Relaxed structures from a DFT study of Mn on Al's site in GaAl3P4 (P-43m)

They can include metastable forms and reference structures, such as a clean host or a free molecule. Learned potentials proposed many of the starting structures, and made any amorphous part.

A periodic cell (Al17Ga6MnP24, charge +4), relaxed in r2SCAN with forces of up to 0.12 eV/Å left:
48
Lattice="-5.4726 -5.4726 5.4726 -5.4726 5.4726 5.4726 -5.4726 0 -10.9453" pbc="T T T"
P -6.703 1.498 -6.947
Al -8.19 -2.675 -5.503
Ga -10.883 0.021 -5.503
Ga -5.375 -0.048 -5.428
Al -8.228 2.799 -5.447
P -6.829 -1.363 -4.113
P -9.558 1.36 -4.113
P -12.312 4.087 -4.097
P -9.728 -3.97 -3.991
P -12.2 -1.444 -3.986
Al -8.177 0.007 -2.775
Mn -10.947 -2.718 -2.729
Al -2.733 -0.01 -2.736
Al -10.943 2.725 -2.74
Al -5.489 2.733 -2.707
P -9.695 -1.436 -1.465
P -6.826 -4.09 -1.38
P -4.091 -1.369 -1.375
P -6.85 1.35 -1.359
P -12.335 1.368 -1.359
P -9.576 4.086 -1.377
Ga -0.095 -0.044 -0.05
Al -8.178 -2.766 -0.001
Ga -11.006 0.02 0.026
Ga -5.478 -0.023 -0.017
Al -8.2 2.716 0.015
P -6.841 -1.368 1.349
P -9.582 -4.063 1.368
P -12.331 -1.347 1.391
P -9.557 1.337 1.358
P -4.115 1.379 1.387
P -6.853 4.104 1.372
Al -5.456 -2.735 2.703
Al -8.213 -0.042 2.736
Al -2.743 -0.013 2.672
Al -10.913 2.721 2.722
Al -5.513 2.716 2.748
Al -13.673 -0.005 2.804
P -6.837 -4.058 4.1
P -9.578 -1.374 4.122
P -4.092 -1.351 4.087
P -6.868 1.333 4.117
P -4.126 4.108 4.113
Al -8.245 -2.77 5.466
Ga -10.947 -0.022 5.476
Al -8.224 2.715 5.46
P -9.573 1.347 6.832
Al -8.249 0.009 8.25

A periodic cell (Al17Ga6MnP24, charge +4, atomic moments summing to 3.3 μB), relaxed in r2SCAN with forces of up to 0.20 eV/Å left:
48
Lattice="-5.4726 -5.4726 5.4726 -5.4726 5.4726 5.4726 -5.4726 0 -10.9453" pbc="T T T"
P -6.794 1.426 -6.889
Al -8.205 -2.697 -5.482
Ga -10.879 0.012 -5.493
Ga -5.411 -0.002 -5.471
Al -8.212 2.781 -5.464
P -9.643 -4.037 -4.052
P -12.241 -1.417 -4.055
P -6.832 -1.344 -4.122
P -9.564 1.389 -4.116
Al -8.206 0.005 -2.79
Mn -10.95 -2.729 -2.729
Al -13.673 -0.007 -2.688
Al -2.743 0.002 -2.739
Al -10.946 2.741 -2.739
Al -5.486 2.737 -2.719
P -9.642 -1.413 -1.419
P -4.11 -1.38 -1.364
P -6.865 1.347 -1.357
P -12.325 1.386 -1.357
P -9.577 4.097 -1.363
Al -8.209 -2.779 -0.008
Ga -10.996 0.01 0.011
Ga -5.474 -0.015 -0.02
Ga -0.063 -0.002 -0.008
Al -8.206 2.728 -0.006
P -9.592 -4.085 1.384
P -6.854 -1.385 1.352
P -12.334 -1.337 1.391
P -9.57 1.337 1.362
P -4.136 1.37 1.371
P -6.857 4.102 1.386
Al -5.452 -2.748 2.71
Al -8.194 -0.032 2.734
Al -2.728 0.008 2.678
Al -10.933 2.725 2.712
Al -13.697 0.011 2.787
Al -5.485 2.73 2.753
P -6.849 -4.089 4.091
P -9.575 -1.378 4.133
P -4.089 -1.348 4.087
P -6.855 1.339 4.12
P -12.294 1.369 4.114
Al -8.206 -2.777 5.48
Ga -10.941 -0.017 5.471
Al -8.206 2.719 5.463
P -9.555 1.334 6.85
P -6.851 4.095 6.836
P -9.593 -1.345 9.594

A periodic cell (Al17Ga6MnP24, atomic moments summing to 3.7 μB), relaxed in r2SCAN with forces of up to 0.10 eV/Å left:
48
Lattice="-5.4726 -5.4726 5.4726 -5.4726 5.4726 5.4726 -5.4726 0 -10.9453" pbc="T T T"
P -6.836 -1.346 -9.573
P -9.545 -1.361 -6.851
P -6.876 1.434 -6.809
Al -8.161 -2.736 -5.51
Ga -5.466 0.04 -5.475
Al -8.26 2.741 -5.433
P -9.546 -4.043 -4.135
P -6.823 -1.366 -4.118
P -9.601 1.34 -4.082
Mn -10.947 -2.732 -2.736
Al -13.679 -0.036 -2.736
Al -8.218 -0.039 -2.739
Al -2.738 -0.01 -2.736
Al -10.948 2.742 -2.736
Al -5.503 2.731 -2.742
P -6.828 -4.096 -1.356
P -4.1 -1.376 -1.364
P -12.294 1.34 -1.39
P -6.86 1.35 -1.373
P -9.583 4.126 -1.376
P -9.548 -1.427 -1.329
Al -8.173 -2.746 0.042
Ga -10.945 -0.035 -0.001
Ga -5.48 -0.01 0.001
Al -8.216 2.742 -0.014
P -9.572 -4.097 1.388
P -12.345 -1.36 1.38
P -6.824 -1.369 1.394
P -9.571 1.362 1.356
P -4.12 1.375 1.357
P -6.847 4.098 1.365
Al -5.448 -2.738 2.742
Al -13.689 0.043 2.743
Al -8.211 0.001 2.737
Al -2.728 0.042 2.727
Al -10.935 2.733 2.732
Al -5.485 2.732 2.742
P -6.85 -4.096 4.085
P -9.597 -1.373 4.077
P -6.848 1.36 4.118
P -4.125 4.106 4.117
Al -8.248 -2.746 5.432
Ga -5.479 -5.432 5.471
Ga -10.939 -0.01 5.47
Ga -5.474 -0.038 5.474
Al -8.205 2.739 5.487
P -6.879 -1.427 6.807
P -9.564 1.353 6.847

A periodic cell (Al17Ga6MnP24, charge -2, atomic moments summing to 4 μB), relaxed in r2SCAN:
48
Lattice="-5.4726 -5.4726 5.4726 -5.4726 5.4726 5.4726 -5.4726 0 -10.9453" pbc="T T T"
Al -8.208 0.001 -8.191
P -9.576 -1.38 -6.839
P -6.862 1.347 -6.83
Al -8.219 -2.77 -5.461
Ga -5.504 -0.004 -5.478
Al -8.203 2.703 -5.484
P -9.563 -4.119 -4.109
P -6.857 -1.379 -4.089
P -9.577 1.373 -4.094
P -4.103 1.364 -4.103
Mn -10.952 -2.726 -2.732
Al -5.491 -2.737 -2.735
Al -8.214 0.002 -2.714
Al -2.74 -0.003 -2.735
Al -10.948 2.729 -2.736
P -6.845 -4.11 -1.361
P -4.108 -1.375 -1.373
P -12.319 1.372 -1.377
P -6.833 1.377 -1.358
P -9.574 4.102 -1.373
P -9.55 -1.345 -1.345
Al -8.221 -2.718 -0.005
Ga -16.385 0.001 0.004
Ga -10.933 0.001 -0.008
Ga -5.471 -0.014 0.004
Al -8.215 2.748 -0.004
P -12.316 -1.379 1.361
P -6.841 -1.369 1.385
P -1.372 -1.369 1.369
P -9.574 1.382 1.38
P -4.103 1.364 1.364
P -6.845 4.1 1.377
Al -10.953 -2.734 2.724
Al -5.471 -2.735 2.749
Al -13.683 0.002 2.715
Al -8.211 0.004 2.739
Al -5.458 2.738 2.736
P -6.847 -4.109 4.103
P -9.584 -1.372 4.091
P -6.845 1.383 4.093
Al -8.198 -2.719 5.478
Ga -10.95 -0.016 5.469
Ga -5.482 0 5.477
Al -8.205 2.746 5.478
P -6.867 -1.343 6.814
P -9.59 1.378 6.83
Al -8.204 0.005 8.182
P -9.56 -1.378 9.559

A periodic cell (Al17Ga6MnP24, charge -1, atomic moments summing to 4.3 μB), relaxed in r2SCAN:
48
Lattice="-5.4726 -5.4726 5.4726 -5.4726 5.4726 5.4726 -5.4726 0 -10.9453" pbc="T T T"
Al -8.207 -0.004 -8.187
P -6.865 1.335 -6.814
Al -8.215 -2.762 -5.466
Ga -5.498 -0.012 -5.469
Al -8.206 2.71 -5.478
P -9.559 -4.136 -4.128
P -6.855 -1.381 -4.087
P -9.582 1.366 -4.098
P -4.104 1.363 -4.107
Mn -10.949 -2.732 -2.734
Al -5.485 -2.736 -2.727
Al -8.216 0.001 -2.716
Al -2.738 0.004 -2.737
Al -10.948 2.731 -2.736
P -6.852 -4.106 -1.366
P -4.106 -1.369 -1.37
P -12.312 1.366 -1.374
P -6.833 1.38 -1.366
P -9.577 4.102 -1.37
P -9.55 -1.34 -1.337
Al -8.215 -2.717 0.002
Ga -16.395 -0.012 -0.005
Ga -10.932 -0.002 -0.001
Ga -5.472 0.002 0.004
Al -8.212 2.742 -0.002
P -12.312 -1.379 1.363
P -6.839 -1.365 1.383
P -1.371 -1.37 1.37
P -9.578 1.385 1.38
P -4.096 1.366 1.366
P -6.841 4.105 1.37
Al -10.944 -2.736 2.725
Al -5.478 -2.736 2.748
Al -13.686 -0.004 2.714
Al -8.21 0.012 2.737
Al -5.464 2.736 2.727
P -6.845 -4.11 4.106
P -9.581 -1.366 4.09
P -4.108 -1.381 4.109
P -6.842 1.385 4.093
P -4.092 4.091 4.087
Al -8.205 -2.717 5.472
Ga -10.948 0.002 5.466
Ga -5.487 -0.003 5.472
Al -8.209 2.741 5.475
P -6.87 -1.339 6.81
P -9.588 1.38 6.838
Al -8.204 0.001 8.188

A periodic cell (Al17Ga6MnP24, charge +1, atomic moments summing to 3 μB), relaxed in r2SCAN with forces of up to 0.19 eV/Å left:
48
Lattice="-5.4726 -5.4726 5.4726 -5.4726 5.4726 5.4726 -5.4726 0 -10.9453" pbc="T T T"
P -6.859 -1.357 -9.556
P -6.89 1.434 -6.862
P -9.579 -1.372 -6.833
Al -8.164 -2.711 -5.496
Ga -5.422 0.038 -5.51
Ga -10.93 -0.029 -5.441
Al -8.255 2.766 -5.447
P -9.526 -4.046 -4.077
P -6.806 -1.342 -4.145
P -9.584 1.362 -4.092
P -12.342 -1.412 -4.03
Al -8.174 0.004 -2.778
Mn -10.95 -2.776 -2.744
Al -2.734 -0.003 -2.736
Al -10.947 2.746 -2.737
Al -5.468 2.727 -2.734
P -9.565 -1.423 -1.438
P -4.097 -1.376 -1.376
P -12.308 1.364 -1.381
P -6.846 1.359 -1.374
P -9.561 4.113 -1.39
Al -8.173 -2.77 -0.014
Ga -10.964 -0.029 -0.033
Ga -5.481 -0.016 -0.01
Ga -0.049 0.038 0.033
Al -8.205 2.736 -0.009
P -9.565 1.34 1.336
P -9.559 -4.089 1.364
P -12.31 -1.374 1.365
P -6.851 -1.372 1.361
P -4.151 1.367 1.379
P -6.847 4.096 1.376
Al -5.48 -2.739 2.734
Al -8.213 -0.012 2.736
Al -2.775 0.011 2.721
Al -10.921 2.736 2.704
Al -13.64 0.006 2.75
Al -5.501 2.735 2.77
P -6.858 -4.084 4.113
P -9.573 -1.375 4.111
P -6.857 1.337 4.138
P -12.272 1.368 4.093
P -4.143 4.129 4.142
Al -8.249 -2.767 5.487
Ga -10.939 -0.013 5.48
Al -8.215 2.736 5.482
P -9.58 1.366 6.847
Al -8.252 0.012 8.249

A periodic cell (Al35Ga12MnP48, charge +2, atomic moments summing to 2.4 μB), relaxed in r2SCAN:
96
Lattice="5.4726 10.9453 5.4726 5.4726 5.4726 -10.9453 -5.4726 10.9453 -5.4726" pbc="T T T"
P 1.336 17.824 -15.042
Al 2.739 16.427 -13.651
P 4.111 12.309 -12.303
P 1.374 15.042 -12.312
P 4.09 23.252 -12.314
Al -2.726 13.682 -10.957
Ga 0.003 10.946 -10.938
Al 2.752 13.686 -10.931
Ga 0.04 16.418 -10.934
Al 2.742 19.136 -10.943
P 1.387 12.304 -9.57
P -1.366 15.057 -9.586
P 4.108 15.064 -9.575
P 1.371 17.797 -9.567
P 4.098 20.527 -9.584
P 6.84 23.254 -9.569
P 4.169 9.547 -9.528
Al -0.013 8.221 -8.208
Mn 5.482 8.188 -8.2
Al -2.747 10.958 -8.213
Al 2.738 10.955 -8.162
Al 0.013 13.696 -8.204
Al 5.476 13.706 -8.207
Al 2.747 16.426 -8.199
Al 5.477 19.16 -8.206
Al 2.734 21.885 -8.208
Al 5.474 24.621 -8.21
P 4.123 6.876 -6.86
P 6.789 9.562 -6.878
P 1.352 9.588 -6.835
P -1.38 12.326 -6.842
P 4.103 12.342 -6.84
P 1.37 15.063 -6.84
P 6.842 15.068 -6.841
P 4.105 17.803 -6.841
P 1.369 20.529 -6.834
P 6.857 20.532 -6.829
P 4.11 23.255 -6.848
Ga -0.001 5.486 -5.482
Al -2.746 8.211 -5.462
Al 2.726 8.256 -5.462
Ga -0.009 10.971 -5.46
Ga 5.426 10.971 -5.457
Al -2.723 13.728 -5.485
Al 2.73 13.705 -5.461
Al 8.196 13.683 -5.488
Ga 0.009 16.443 -5.476
Ga 5.463 16.425 -5.478
Ga 10.902 16.412 -5.494
Al 8.209 19.133 -5.471
Al 2.738 19.165 -5.468
P 1.372 6.853 -4.114
P -1.38 9.591 -4.104
P 4.101 9.586 -4.089
P 1.372 12.327 -4.101
P 6.847 12.311 -4.111
P 9.575 15.043 -4.106
P -1.354 15.059 -4.108
P 4.104 15.064 -4.1
P 1.372 17.804 -4.097
P 6.833 17.8 -4.102
P 4.099 20.536 -4.098
Al 8.199 16.42 -2.772
Al -2.726 5.47 -2.736
Al 2.753 5.498 -2.748
Al 0.006 8.229 -2.731
Al 5.48 8.222 -2.726
Al 2.736 10.969 -2.725
Al 0.011 13.694 -2.732
Al 5.472 13.693 -2.747
Al 2.734 16.431 -2.732
Al -0.014 19.159 -2.74
P 1.377 4.115 -1.388
P 4.105 6.858 -1.371
P 1.37 9.591 -1.369
P -1.362 12.326 -1.373
P 4.11 12.335 -1.368
P 1.374 15.058 -1.37
P 6.854 15.061 -1.372
P 4.098 17.804 -1.367
P 1.366 20.529 -1.362
Ga 0.06 5.499 -0.012
Al 2.747 8.232 -0.008
Ga 0.008 10.955 0.008
Ga 5.475 10.959 -0.004
Al 2.738 13.693 0
Ga -0.001 16.416 -0.003
P 1.378 6.868 1.373
P 4.108 9.59 1.367
P 1.371 12.329 1.369
P 6.844 12.33 1.363
P 4.112 15.061 1.36
Al 2.741 5.481 2.699
Al 2.73 10.951 2.724
Al 5.474 13.692 2.72
P 4.101 12.329 4.09

A periodic cell (Al35Ga12MnP48, atomic moments summing to 3.7 μB), relaxed in r2SCAN:
96
Lattice="5.4726 10.9453 5.4726 5.4726 5.4726 -10.9453 -5.4726 10.9453 -5.4726" pbc="T T T"
Al 0.002 13.7 -13.682
Al 2.727 21.855 -13.681
P 4.094 12.319 -12.317
P 1.368 15.071 -12.318
P 4.093 23.254 -12.317
Ga 0 10.954 -10.951
Al 2.731 13.686 -10.951
Ga 5.46 10.928 -10.947
Ga -0.003 16.442 -10.945
Al 2.767 19.144 -10.913
P 4.085 9.539 -9.6
P 1.377 12.314 -9.579
P 6.838 12.294 -9.572
P 4.105 15.042 -9.577
P -1.37 15.057 -9.578
P 1.377 17.783 -9.561
P 4.119 20.527 -9.562
Al 2.745 5.508 -8.21
Mn 5.482 8.192 -8.209
Al 2.742 10.918 -8.224
Al 0.009 13.685 -8.221
Al 5.472 13.666 -8.21
Al 2.742 16.405 -8.203
Al 0.005 19.153 -8.201
Al 5.475 19.15 -8.209
Al 2.742 21.892 -8.205
Al 8.203 21.895 -8.213
P -1.359 12.316 -6.866
P 6.827 20.528 -6.858
P 4.077 6.883 -6.8
P 6.868 9.53 -6.801
P 1.362 9.581 -6.843
P 4.103 12.296 -6.85
P 1.374 15.04 -6.84
P 6.839 15.044 -6.844
P 4.1 17.788 -6.846
P 1.372 20.526 -6.84
P 4.102 23.276 -6.847
Al 2.737 2.747 -5.475
Ga -0.004 5.481 -5.473
Al -2.737 8.219 -5.475
Ga 5.474 10.924 -5.474
Ga -0.002 10.95 -5.477
Al -2.713 13.687 -5.505
Al 2.741 13.666 -5.474
Al 8.213 13.689 -5.47
Ga 0.005 16.415 -5.473
Ga 5.471 16.418 -5.476
Al 2.738 19.154 -5.473
Al 8.188 19.163 -5.497
Al 2.707 8.221 -5.446
P 1.354 6.845 -4.087
P -1.37 9.584 -4.107
P 4.104 9.575 -4.091
P -4.06 12.345 -4.134
P 1.373 12.309 -4.1
P 6.848 12.315 -4.103
P -1.361 15.043 -4.108
P 4.105 15.046 -4.109
P 9.581 15.073 -4.103
P 1.372 17.788 -4.103
P 6.837 17.796 -4.112
P 4.104 20.526 -4.111
Al 2.734 5.474 -2.738
Al -0.01 8.215 -2.73
Al 2.737 10.939 -2.728
Al -2.734 10.966 -2.742
Al 0.007 13.68 -2.735
Al 5.476 13.686 -2.738
Al 2.736 16.413 -2.738
Al -0.003 19.151 -2.737
Al 5.469 19.158 -2.739
Al 2.736 21.892 -2.746
P 1.366 4.106 -1.377
P 4.103 6.84 -1.37
P 1.369 9.57 -1.361
P -1.361 12.316 -1.366
P 4.102 12.32 -1.371
P 1.369 15.051 -1.367
P 6.848 15.066 -1.374
P 4.097 17.793 -1.376
P 1.365 20.531 -1.371
Ga 0.003 0.033 -0.001
Al 2.733 8.194 0.005
Ga 0.003 10.941 0.004
Ga 5.471 10.946 -0.001
Al 2.736 13.684 0.002
Ga 0.002 16.422 0.002
P 4.102 9.572 1.366
P 1.372 12.314 1.369
P 6.841 12.32 1.365
P 4.1 15.056 1.365
P 1.369 17.801 1.368
Al 2.733 10.937 2.732
Al 5.47 13.685 2.729
P 4.093 12.321 4.089

A periodic cell (Al35Ga12MnP48, charge -1, atomic moments summing to 4.3 μB), relaxed in r2SCAN:
96
Lattice="5.4726 10.9453 5.4726 5.4726 5.4726 -10.9453 -5.4726 10.9453 -5.4726" pbc="T T T"
Al 0.002 13.689 -13.681
Al 2.729 21.88 -13.659
P 1.367 15.057 -12.315
P 4.091 17.787 -12.32
Al 2.729 13.683 -10.952
Al 2.727 19.176 -10.952
Al 2.749 8.229 -10.936
Ga 0.005 10.945 -10.946
Ga 5.449 10.941 -10.943
Al -2.735 13.679 -10.941
Ga -0.025 16.419 -10.946
Ga 5.47 21.893 -10.946
P 4.089 9.596 -9.598
P 1.369 12.32 -9.577
P -1.372 15.037 -9.562
P 4.104 15.046 -9.578
P 1.37 17.786 -9.581
P 6.84 17.781 -9.57
P 4.11 20.52 -9.571
Al 2.741 5.467 -8.183
Al 0.013 8.203 -8.209
Mn 5.479 8.189 -8.208
Al -2.727 10.94 -8.21
Al 2.745 10.932 -8.232
Al 0.001 13.673 -8.213
Al 5.472 13.671 -8.21
Al 2.731 16.414 -8.216
Al 5.474 19.158 -8.208
Al 2.737 21.888 -8.21
Al 8.208 21.886 -8.207
P -1.358 12.313 -6.854
P 4.072 6.811 -6.814
P 1.377 9.571 -6.842
P 6.861 9.6 -6.817
P 4.1 12.309 -6.845
P 1.368 15.044 -6.845
P 6.84 15.045 -6.842
P 4.104 17.782 -6.85
P 9.574 17.784 -6.838
P 1.367 20.518 -6.843
P 6.838 20.518 -6.847
P 4.103 23.261 -6.845
Ga 0.002 5.473 -5.465
Al -2.731 8.206 -5.474
Al 2.74 8.181 -5.475
Ga -5.447 10.942 -5.474
Ga 0.003 10.939 -5.48
Ga 5.494 10.941 -5.474
Al -2.74 13.654 -5.471
Al 2.737 13.673 -5.478
Al 8.216 13.684 -5.465
Ga -0.005 16.41 -5.473
Ga 5.478 16.42 -5.467
Al 2.74 19.149 -5.477
P 1.365 6.839 -4.086
P -1.355 9.565 -4.109
P 4.103 9.573 -4.11
P -4.072 12.28 -4.136
P 1.37 12.312 -4.101
P 6.843 12.327 -4.09
P -1.376 15.046 -4.106
P 4.102 15.043 -4.105
P 9.579 15.055 -4.104
P 1.372 17.783 -4.11
P 6.854 17.784 -4.101
P 4.108 20.514 -4.107
Al -2.74 10.941 -2.762
Al 0 2.731 -2.726
Al 2.729 5.459 -2.731
Al -0.004 8.202 -2.737
Al 5.471 8.204 -2.745
Al 2.735 10.931 -2.741
Al -0.01 13.676 -2.739
Al 5.469 13.678 -2.728
Al 2.736 16.411 -2.738
Al 0.008 19.149 -2.74
P 1.367 4.099 -1.362
P 4.101 6.841 -1.373
P -1.377 6.852 -1.379
P 1.364 9.571 -1.369
P 4.091 12.312 -1.372
P 1.366 15.044 -1.371
P 6.828 15.037 -1.361
P -1.364 17.798 -1.375
P 4.103 17.784 -1.375
P 1.379 20.508 -1.386
Al 2.731 8.2 0.002
Ga -0.007 10.948 -0.006
Ga 5.47 10.945 -0.001
Al 2.731 13.677 0.005
P 1.37 6.835 1.369
P 4.104 9.571 1.366
P 6.842 12.311 1.372
P 4.103 15.043 1.37
P 1.371 17.788 1.371
Al 2.742 10.941 2.742

A periodic cell (Al35Ga12MnP48, charge +1, atomic moments summing to 3 μB), relaxed in r2SCAN:
96
Lattice="5.4726 10.9453 5.4726 5.4726 5.4726 -10.9453 -5.4726 10.9453 -5.4726" pbc="T T T"
P 1.375 17.809 -15.011
Al 0.001 13.687 -13.681
Al 2.757 16.423 -13.656
P 1.376 15.05 -12.312
P 4.098 23.255 -12.313
Ga 5.444 5.501 -10.933
Ga -0.007 10.953 -10.947
Al 2.743 13.685 -10.939
Ga 0.026 16.435 -10.949
Al 2.775 19.138 -10.919
P 4.074 9.557 -9.586
P 1.362 12.322 -9.575
P 6.842 12.306 -9.569
P 4.109 15.048 -9.571
P -1.372 15.066 -9.589
P 1.381 17.787 -9.564
P 4.116 20.529 -9.565
P 6.841 23.265 -9.573
Mn 5.464 8.254 -8.22
Al 2.719 10.948 -8.211
Al -2.748 10.958 -8.208
Al -0.004 13.702 -8.21
Al 5.478 13.681 -8.207
Al 2.744 16.412 -8.199
Al 0.008 19.153 -8.205
Al 5.476 19.154 -8.208
Al 2.734 21.886 -8.208
P 4.121 6.864 -6.854
P 4.104 12.307 -6.853
P 6.829 20.538 -6.855
P 6.872 9.523 -6.828
P 1.351 9.585 -6.845
P -1.381 12.325 -6.841
P 1.371 15.047 -6.838
P 6.842 15.053 -6.843
P 4.103 17.794 -6.843
P 9.568 17.806 -6.845
P 1.367 20.524 -6.839
P 4.099 23.267 -6.85
Al 2.738 2.746 -5.484
Ga -0.004 5.483 -5.482
Al -2.742 8.218 -5.462
Al 2.729 8.245 -5.477
Ga 5.458 10.932 -5.485
Ga -0.006 10.961 -5.468
Al -2.727 13.717 -5.469
Al 2.739 13.677 -5.473
Al 8.204 13.682 -5.481
Ga 0.013 16.43 -5.471
Ga 5.466 16.418 -5.478
Al 2.736 19.16 -5.472
Al 8.178 19.167 -5.494
P 1.373 6.847 -4.114
P -1.365 9.583 -4.103
P 4.109 9.576 -4.1
P 1.376 12.313 -4.102
P 6.846 12.304 -4.118
P -1.347 15.051 -4.1
P 4.101 15.051 -4.107
P 9.573 15.053 -4.105
P 1.373 17.801 -4.095
P 6.827 17.801 -4.113
P 4.094 20.536 -4.103
Al 5.474 13.683 -2.753
Al 8.202 16.435 -2.767
Al 0.001 2.743 -2.741
Al -2.733 5.475 -2.74
Al 2.745 5.487 -2.741
Al 0.011 8.222 -2.732
Al 2.744 10.951 -2.731
Al 0.017 13.681 -2.729
Al -2.728 16.404 -2.749
Al 2.736 16.422 -2.735
Al -0.003 19.163 -2.728
Al 5.457 19.162 -2.741
P 1.37 4.112 -1.373
P -1.365 6.842 -1.369
P 4.107 6.845 -1.366
P 1.383 9.576 -1.363
P -1.343 12.312 -1.359
P 4.111 12.326 -1.371
P 1.378 15.053 -1.366
P 6.846 15.063 -1.38
P 4.095 17.8 -1.37
P 1.362 20.545 -1.349
Ga 0.007 5.474 -0.003
Al 2.745 8.206 0.007
Ga 0.017 10.938 0.013
Ga 5.475 10.951 -0.001
Al 2.742 13.685 0.004
Ga 0.004 16.418 0.001
P 4.11 9.579 1.371
P 1.379 12.317 1.375
P 6.843 12.329 1.364
P 4.112 15.057 1.364
Al 2.74 10.943 2.736

A periodic cell (Al17Ga6MnP24, charge +2, net moment 2 μB), relaxed in HSE06:
48
Lattice="-5.4726 -5.4726 5.4726 -5.4726 5.4726 5.4726 -5.4726 0 -10.9453" pbc="T T T"
P -6.862 1.349 -6.818
Al -8.2 -2.688 -5.489
Ga -10.903 0.023 -5.497
Ga -5.406 -0.011 -5.456
Al -8.222 2.784 -5.453
P -9.572 -4.113 -4.116
P -6.835 -1.361 -4.113
P -9.57 1.376 -4.11
Al -8.186 0.021 -2.777
Mn -10.954 -2.732 -2.727
Al -13.704 0.022 -2.696
Al -2.739 -0.013 -2.737
Al -10.947 2.738 -2.737
Al -5.473 2.731 -2.715
P -9.564 -1.356 -1.352
P -4.1 -1.378 -1.371
P -12.325 1.381 -1.36
P -6.852 1.359 -1.364
P -9.573 4.088 -1.371
Al -8.184 -2.781 0.014
Ga -10.99 0.024 0.022
Ga -5.473 -0.015 -0.014
Ga -0.068 -0.009 -0.02
Al -8.204 2.728 0.005
P -9.573 -4.093 1.384
P -12.316 -1.36 1.388
P -6.845 -1.368 1.357
P -9.566 1.355 1.366
P -4.128 1.372 1.37
P -6.847 4.098 1.372
Al -5.471 -2.742 2.715
Al -8.207 -0.018 2.734
Al -2.749 -0.003 2.683
Al -10.931 2.734 2.73
Al -5.493 2.735 2.741
Al -13.672 -0.001 2.789
P -6.846 -4.093 4.086
P -9.571 -1.366 4.109
P -4.105 -1.361 4.09
P -12.291 1.371 4.103
P -6.853 1.354 4.108
P -4.114 4.111 4.113
Al -8.235 -2.781 5.455
Ga -10.945 -0.017 5.482
Al -8.215 2.726 5.469
P -6.858 -1.356 6.824
P -9.57 1.357 6.835
P -6.846 4.09 6.843

A periodic cell (Al17Ga6MnP24, charge +1, net moment 3 μB), relaxed in HSE06:
48
Lattice="-5.4726 -5.4726 5.4726 -5.4726 5.4726 5.4726 -5.4726 0 -10.9453" pbc="T T T"
P -6.856 -1.355 -9.551
P -9.586 -1.381 -6.826
P -6.924 1.39 -6.834
Al -8.164 -2.719 -5.494
Ga -5.423 0.033 -5.503
Ga -10.932 -0.019 -5.448
Al -8.256 2.76 -5.45
P -9.496 -4.084 -4.103
P -6.809 -1.347 -4.14
P -9.586 1.363 -4.089
Al -8.166 0.014 -2.778
Mn -10.949 -2.77 -2.743
Al -2.732 -0.01 -2.735
Al -10.947 2.743 -2.737
P -9.515 -1.38 -1.391
P -4.097 -1.378 -1.374
P -12.306 1.366 -1.383
P -6.84 1.372 -1.38
P -9.564 4.114 -1.395
Al -8.163 -2.773 -0.005
Ga -10.964 -0.02 -0.024
Ga -5.487 -0.016 -0.014
Ga -0.046 0.034 0.028
Al -8.209 2.738 -0.013
P -9.568 1.35 1.343
P -9.553 -4.092 1.366
P -12.306 -1.383 1.358
P -6.85 -1.372 1.37
P -4.154 1.361 1.376
P -6.846 4.093 1.372
Al -10.934 -2.743 2.731
Al -5.485 -2.738 2.739
Al -13.635 -0.003 2.744
Al -8.215 -0.01 2.736
Al -2.785 0.001 2.724
Al -10.925 2.738 2.714
Al -5.498 2.736 2.764
P -6.862 -4.085 4.111
P -9.574 -1.376 4.104
P -6.858 1.344 4.13
P -12.272 1.361 4.096
P -4.139 4.126 4.136
Al -8.258 -2.77 5.481
Ga -10.933 -0.013 5.484
Al -8.21 2.74 5.485
P -6.914 -1.375 6.87
P -9.581 1.376 6.851
Al -8.255 0.02 8.246

A periodic cell (Al17Ga6MnP24, net moment 4 μB), relaxed in HSE06:
48
Lattice="-5.4726 -5.4726 5.4726 -5.4726 5.4726 5.4726 -5.4726 0 -10.9453" pbc="T T T"
P -6.838 -1.345 -9.563
P -9.553 -1.363 -6.846
P -6.899 1.417 -6.783
Al -8.155 -2.737 -5.519
Ga -5.469 0.027 -5.475
Al -8.267 2.746 -5.425
P -9.527 -4.059 -4.159
P -6.834 -1.366 -4.112
P -9.6 1.337 -4.077
P -4.098 1.368 -4.092
Mn -10.948 -2.738 -2.736
Al -5.467 -2.732 -2.736
Al -8.217 -0.034 -2.728
Al -2.735 -0.009 -2.736
Al -10.945 2.742 -2.738
Al -5.493 2.73 -2.747
P -6.832 -4.097 -1.364
P -4.095 -1.376 -1.362
P -12.289 1.34 -1.398
P -6.859 1.363 -1.376
P -9.578 4.126 -1.383
P -9.53 -1.419 -1.308
Al -8.163 -2.747 0.049
Ga -10.941 -0.029 0
Ga -5.478 -0.001 -0.007
Al -8.225 2.738 -0.012
P -12.335 -1.364 1.378
P -6.815 -1.363 1.395
P -9.578 1.365 1.368
P -4.118 1.375 1.36
P -6.851 4.095 1.361
Al -5.453 -2.739 2.747
Al -13.686 0.038 2.731
Al -8.211 -0.001 2.736
Al -2.735 0.038 2.734
Al -5.486 2.735 2.737
P -6.845 -4.102 4.094
P -9.607 -1.364 4.079
P -6.846 1.361 4.11
P -4.118 4.103 4.105
Al -8.256 -2.747 5.423
Ga -5.472 -5.447 5.471
Ga -10.944 0.002 5.477
Ga -5.479 -0.033 5.475
Al -8.196 2.741 5.487
P -6.9 -1.417 6.789
P -9.563 1.366 6.849
Al -8.207 -0.029 8.201
